[vdW-DF2] Heusler AlPd₂Zr in Fm3̄m, No. 225: formation energy = -0.76 eV/atom
[vdW-DF2] Lu5Si3 in P63/mcm: formation energy = -0.53 eV/atom
[optB86b-vdW] B1 BrRb: formation energy = -1.82 eV/atom [experimental value: formation enthalpy = -2.02 eV/atom (298 K)]
[HSE06, corrected for spin-orbit coupling] Ru3Sn7 in Im-3m: formation energy = -0.27 eV/atom